Calculated properties

Task: estimate the PET-OMat-S (machine-learned potential) result for trigonal InGaAs2 (indium gallium arsenide) (P3m1, trigonal) (-1.5% (0001) biaxial strain).
Answer: energy difference ΔE with respect to the unstrained lattice 4.587 meV per atom and mean in-plane stress (negative in compression) -1.909 GPa

Task: estimate the Tersoff (force field) result for rhombohedral GeSi4 (R3m, rhombohedral) (uniaxial strain ∥ [11-20]: +3%).
Answer: energy difference ΔE with respect to the unstrained lattice 8.102 meV per atom and axial stress under uniaxial loading (tensile positive) 4.246 GPa

Q: What does PET-MAD-S 1.6 (machine-learned potential) give for rutile GeO2 (P42/mnm) (-0.5% biaxial strain in the (001) plane)?
A: The energy difference ΔE with respect to the unstrained lattice is 0.566 meV per atom and the mean in-plane stress (negative in compression) is -1.972 GPa.

Q: What does GGA-PBEsol give for trigonal Cd3Mg3S5Te (P3m1, trigonal) (+6.75% shear deformation between [0001] and [1-100])?
A: The energy difference ΔE with respect to the unstrained lattice is 4.816 meV per atom and the τ_shear is 0.902 GPa.

Task: estimate the GGA-PBE result for tetragonal TiNbN2 (titanium niobium nitride) (P4/mmm, tetragonal) (under uniaxial strain of +1.6% in the [001] direction, other dimensions fixed).
Answer: energy difference ΔE with respect to the unstrained lattice 4.605 meV per atom and axial stress under uniaxial loading (tensile positive) 8.844 GPa

Task: estimate the MACE-MPA-0+D3(BJ) (machine-learned potential) result for wurtzite-derived zinc silicon nitride (uniaxial strain ∥ [100]: +0.75%).
Answer: energy difference ΔE with respect to the unstrained lattice 0.533 meV per atom and axial stress under uniaxial loading (tensile positive) 2.187 GPa

Task: estimate the PBE+D3(BJ) result for SnGeSSe3 (Pm) (+0.8% biaxial strain in the (001) plane).
Answer: energy difference ΔE with respect to the unstrained lattice 1.007 meV per atom and mean in-plane stress (negative in compression) 0.939 GPa

Q: What does PET-OMat-S (machine-learned potential) give for monoclinic NbTiSi4 (niobium titanium silicide) (C2/m, monoclinic) (+1.5% biaxial (001) strain at constant perpendicular cell length)?
A: The energy difference ΔE with respect to the unstrained lattice is 6.247 meV per atom and the mean in-plane stress (negative in compression) is 4.357 GPa.

Q: What does SevenNet-0 (machine-learned potential) give for monoclinic GeSi3O8 (C2/m, monoclinic) (-2.4% (001) biaxial strain)?
A: The energy difference ΔE with respect to the unstrained lattice is 15.04 meV per atom and the mean in-plane stress (negative in compression) is -11.61 GPa.

Q: What does SevenNet-l3i5 (machine-learned potential) give for tetragonal TiHfCN (P4/mmm, tetragonal) (-2.4% biaxial (100) strain at constant perpendicular cell length)?
A: The energy difference ΔE with respect to the unstrained lattice is 29.14 meV per atom and the mean in-plane stress (negative in compression) is -18.37 GPa.

Task: estimate the PET-MAD-S 1.6 (machine-learned potential) result for an ultrathin sheet of Hf2ZrS6 (hafnium zirconium sulfide) (biaxial strain ε_∥ = +0.75%).
Answer: energy difference ΔE with respect to the unstrained lattice 1.198 meV per atom and mean in-plane 2D stress (positive = tensile) 0.647 N/m

Q: What does GGA-PBEsol give for tetragonal NaLiAsPN4 (I-4, tetragonal) (uniaxial strain ∥ [001]: -0.75%)?
A: The energy difference ΔE with respect to the unstrained lattice is 0.175 meV per atom and the axial stress under uniaxial loading (tensile positive) is -0.577 GPa.